First-principles data

When CuAu4 (I4/mmm) is calculated with DFT (r2SCAN), the Re ε_r at 633 nm wavelength is -9.4 and the imaginary relative permittivity (2nk) at 633 nm is 5.0.
We ran DFT (r2SCAN) on Ga6Zn6Ca (Immm, #71) and found that its Re ε_r at 633 nm wavelength is -30 and its imaginary relative permittivity (2nk) at 633 nm is 31.
When Ru5Ta6Ti (Cmmm, #65) is calculated with DFT (r2SCAN), the Re ε_r at 633 nm wavelength is 2.2 and the imaginary relative permittivity (2nk) at 633 nm is 30.
When Al2CuPd3Hf2 (P3m1, #156) is calculated with DFT (r2SCAN), the Re ε_r at 633 nm wavelength is 6.5 and the imaginary relative permittivity (2nk) at 633 nm is 10.
When Ni2CoV (I-4m2, #119) is calculated with DFT (r2SCAN), the Re ε_r at 633 nm wavelength is 1.1 and the imaginary relative permittivity (2nk) at 633 nm is 44.
We ran DFT (r2SCAN) on CdHg4F12 (I4/mmm, #139) and found that its Re ε_r at 633 nm wavelength is 1.7 and its imaginary relative permittivity (2nk) at 633 nm is 0.64.
When Zr2Ga (P63/mmc) is calculated with DFT (r2SCAN), the Re ε_r at 633 nm wavelength is 6.2 and the imaginary relative permittivity (2nk) at 633 nm is 20.
When SnY2 (Pnma, #62) is calculated with DFT (r2SCAN), the Re ε_r at 633 nm wavelength is 3.6 and the imaginary relative permittivity (2nk) at 633 nm is 19.
When Cs3CaIn2Br9 (P-3m1) is calculated with r2SCAN+rVV10, the Re ε_r at 633 nm wavelength is 2.4 and the imaginary relative permittivity (2nk) at 633 nm is 0.95.
We ran DFT (r2SCAN) on Mg3Al (P63/mmc) and found that its Re ε_r at 633 nm wavelength is -32 and its imaginary relative permittivity (2nk) at 633 nm is 19.
When Al2Ni3 (P4/mmm, #123) is calculated with DFT (r2SCAN), the Re ε_r at 633 nm wavelength is -3.9 and the imaginary relative permittivity (2nk) at 633 nm is 12.
When La6ZnAl5 (Cmmm) is calculated with DFT (r2SCAN), the Re ε_r at 633 nm wavelength is -1.8 and the imaginary relative permittivity (2nk) at 633 nm is 22.
When Zr2Sb (P-62m, #189) is calculated with DFT (r2SCAN), the Re ε_r at 633 nm wavelength is -9.1 and the imaginary relative permittivity (2nk) at 633 nm is 21.
When GaZn2Mg (Cmcm, #63) is calculated with DFT (r2SCAN), the Re ε_r at 633 nm wavelength is -8.2 and the imaginary relative permittivity (2nk) at 633 nm is 50.
We ran DFT (r2SCAN) on Cu4MgSc (F-43m, #216) and found that its Re ε_r at 633 nm wavelength is -9.8 and its imaginary relative permittivity (2nk) at 633 nm is 17.
We ran DFT (r2SCAN) on Cu5Ni6Sb (P2/m, #10) and found that its Re ε_r at 633 nm wavelength is -7.9 and its imaginary relative permittivity (2nk) at 633 nm is 18.
When AlRu5Ta4 (P4/mmm, #123) is calculated with DFT (r2SCAN), the Re ε_r at 633 nm wavelength is 13 and the imaginary relative permittivity (2nk) at 633 nm is 20.
We ran DFT (r2SCAN) on Zr10Ir3Pt3 (P-62m) and found that its Re ε_r at 633 nm wavelength is 2.1 and its imaginary relative permittivity (2nk) at 633 nm is 25.
When CoMnVTi (P4mm, #99) is calculated with DFT (r2SCAN), the Re ε_r at 633 nm wavelength is 18 and the imaginary relative permittivity (2nk) at 633 nm is 38.
When PbPdCa (Pnma, #62) is calculated with DFT (r2SCAN), the Re ε_r at 633 nm wavelength is -2.0 and the imaginary relative permittivity (2nk) at 633 nm is 11.
We ran r2SCAN+rVV10 on Bi3Pd4MgBa2 (P-4m2, #115) and found that its Re ε_r at 633 nm wavelength is -4.3 and its imaginary relative permittivity (2nk) at 633 nm is 10.
When IrLa4PTe2 (P2/m, #10) is calculated with r2SCAN+rVV10, the Re ε_r at 633 nm wavelength is 13 and the imaginary relative permittivity (2nk) at 633 nm is 3.6.
When CuNiTiSc (F-43m, #216) is calculated with DFT (r2SCAN), the Re ε_r at 633 nm wavelength is -2.8 and the imaginary relative permittivity (2nk) at 633 nm is 10.
When Rh8Sr3B6 (Fmmm, #69) is calculated with DFT (r2SCAN), the Re ε_r at 633 nm wavelength is 2.2 and the imaginary relative permittivity (2nk) at 633 nm is 17.